First-principles data

hexagonal BaHgSn (space group P6_3/mmc, No. 194) / r²SCAN / calculated Eg 0.00 eV
Ca(HSeO3)2·H2O (space group P-1) / HSE06 / calculated Eg 5.85 eV
cubic Rb4U3NbO12 (space group Im-3m, No. 229) / r²SCAN+U / calculated Eg 2.48 eV
TlInI2 (space group Amm2) / HSE06 / calculated Eg 1.96 eV
monoclinic BiSb3O9 (space group P2_1/m, No. 11) / HSE06 / calculated Eg 3.68 eV
trigonal PbUTaS6 (space group P-31c, No. 163) / HSE06 / calculated Eg 0.96 eV
Rb3PrNd2Te6 (space group C2/m) / r²SCAN+rVV10 (remark: 4f levels left out) / calculated Eg 1.54 eV
triclinic FeHfF6 (space group P-1, No. 2) / HSE06 / calculated Eg 4.22 eV